Task: estimate the RPA+ on r²SCAN's orbitals result for Cl hopping between interstitial positions in BN (zinc-blende, q=-1) (remark: The final single points moved r2SCAN's barrier by +0.13 eV, so it depends on the k-points, or on which electronic state a run finds; At the highest saddle the closed shell isn't the lowest electronic state; If the spin changes on the way, to 2 unpaired electrons, the barrier in r2SCAN in the smaller cell could be as low as 2.69 eV; this method missed its lab check).
Answer: migration energy Em for 3D transport 2.96 eV